According to HSE06, Hf2Ti2N4SO (Amm2) has a calculated band gap of 1.6 eV.
According to DD-r2SCANH, Ba2HfZrO6 (Fm-3m) (under 20 GPa) has a calculated band gap of 5.9 eV.
According to PBEsol, AlB4N3P2 (R3m) (-1% equibiaxial strain in (0001)) (remark: without LO-TO splitting) has a highest phonon wavenumber at q = 0 (without LO–TO splitting) of 1083 1/cm.
At the LDA level, MgCdHgS3 (Cm) shows a CBM effective mass of 0.12 mₑ.
At the MACE-MPA-0+D3(BJ) (machine-learned potential) level, Ca2AsPS6 (R3) shows a frequency of the lowest Γ-point optical mode (negative values denote imaginary frequencies) of 58.16 1/cm.
According to rVV10, HfNb2S6 (P-31m) has a bulk modulus of 45 GPa.
At the r2SCAN level, In5Ga2As3Bi4 (R3m) (using the In5Ga2As3Sb4 cell parameters) shows a N(E) within ~0.4 eV of EF of 0.092 states/eV per atom.
According to r2SCAN, PdAlO2 (R-3m) has a V/N of 10 Å³ per atom.
At the evGW0@PBEsol level, K4NiP2S8 (P-1) shows a calculated smallest valence-to-conduction band gap at the same k-point of 3.092 eV.
At the WC level, TaRuZnNi (Pmmm) shows a calculated band gap of 0.0 eV.
At the PET-OMAD-S (machine-learned potential) level, CdIn2GeAs4 (I-42m) shows a V/N of 27 Å³ per atom.
According to PBEsol+DMFT, Hf6Mo3Tl2In (Cmmm) has a calculated band gap of 0.0 eV.